Computed values

## HfZrS3Te (#156), neutral sulfur-site vacancy (V_S) (site 1 of 3), 24-atom cell
PBE+D3(BJ) results
electronic DOS in a window of about ±0.4 eV centered on the Fermi energy: 0.412 states/eV per atom

## MgY2Ge2 (#127), silicon atom occupying a germanium lattice site (Si_Ge), 25% Si
DFT-PBE results
electronic DOS in a window of about ±0.4 eV centered on the Fermi energy: 0.321 states/eV per atom

## RbPb2AsBr2 (#187)
MACE-MPA-0 (machine-learned potential) results
atomic volume: 35.3 Å^3/atom

## Mg2SnSiO6 (#146)
DFT-PBE results
computed energy band gap: 3.38 eV

## TaNbMo2As8 (#1)
DFT-r2SCAN results
ΔEf: -0.41 eV per atom

## D022-TiGa3, (100) surface, 9.5 Å film
SCAN results
workfunction: 4.50 eV

## WMo (#12), tantalum atom occupying a tungsten lattice site (Ta_W) (next to 4 Mo and 4 W), 1 in 12
DFT-r2SCAN results
electronic DOS in a window of about ±0.4 eV centered on the Fermi energy: 0.494 states/eV per atom

## TaNb (Pm-3m)
WC results
remark: doubtful: it includes the strain energy of another functional's geometry
mixing enthalpy (reference states: Nb and Ta, both in space group Im-3m): -1.901 meV per atom

## NiCu (#12)
PET-OMat-S (machine-learned potential) results
ΔEf: 0.02 eV per atom

## C15 Au2Bi, neutral bismuth-on-gold antisite defect (Bi_Au), 24-atom cell
DFT-PBE results
average nearest-neighbor outward relaxation at the defect site: 0.079 Å
maximum atomic displacement in the host lattice: 0.137 Å

## CuPt-ordered In2AsSb (R3m), (11-20) surface, 8.9 Å film
PBEsol+D3(BJ) results
conduction band minimum below the vacuum level: 4.05 eV

## TaVSb2O10 (#8)
DFT-r2SCAN results
remark: doubtful: it includes the strain energy of another functional's geometry
ΔEf: -2.06 eV per atom

## CdCl2 (#166), free-standing 2D crystal, 2 layers
PBE+D4 results
ionization potential: 8.11 eV

## NbVC2 (#166), neutral nitrogen at an interstitial site (N_i), 28-atom cell, from the pure elements
DFT-r2SCAN results
remark: doubtful: it includes the strain energy of another functional's geometry
energy of formation: 2.98 eV

## 4H-SnS2 (P63mc)
PBE+D3(BJ) results
ΔEf: -0.55 eV per atom
experimental value: SnS2 (P-3m1): formation enthalpy -167.4 kJ/mol (298 K)

## Mg2AlN2I (I-4m2), Li substituting for Mg (4-fold site), 1 in 10
DFT-HSE06 results
computed maximum gap around the Fermi energy: 2.720 eV
computed HOMO-LUMO gap: 0.211 eV
total magnetic moment per cell: 0.997 μB
maximum spin magnetic moment on a single atom: 0.158 μB

## zinc-blende GaP (F-43m), neutral P vacancy, 32-atom cell
DFT-PBEsol results
remark: doubtful
total magnetic moment per cell: 0.330 μB
maximum spin magnetic moment on a single atom: 0.025 μB

## MgSc2Al (Fm-3m)
DFT-PBEsol results
lattice constant a: 6.868 Å
crystallographic density Dx: 2.895 g/cm3
mean NN distance: 2.974 Å
shortest interatomic distance: 2.974 Å

## Cu2SnBi (#187), neutral bismuth-on-copper antisite defect (Bi_Cu), 32-atom cell
DFT-PBEsol results
average nearest-neighbor outward relaxation at the defect site: 0.236 Å
maximum atomic displacement in the host lattice: 0.291 Å

## TiGeSi (#43), (010) surface, 4.3 Å film
vdW-DF-cx results
electronic DOS in a window of about ±0.2 eV centered on the Fermi energy: 0.745 states/eV per atom

## lonsdaleite (C), (0001) surface, 6.2 Å film, hydrogen-capped
DFT-PBEsol results
distance between the slab's top and bottom atomic planes, not counting H: 4.642 Å
shortest distance between non-H atoms: 1.525 Å

## LiZnN (F-43m), (110) surface, 8.7 Å film
RPBE+D3 results
remark: doubtful: it includes the strain energy of another functional's geometry
surface energy: 1.52 J/m2

## AsSbCl3I3, free-standing 2D crystal
DFT-PBE results
computed energy band gap: 2.78 eV

## LuNi2B2C (#139)
WC results
remark: doubtful: the average over energy may be far from the value at the Fermi level itself, and can even change the other way
electronic DOS in a window of about ±0.4 eV centered on the Fermi energy: 0.393 states/eV per atom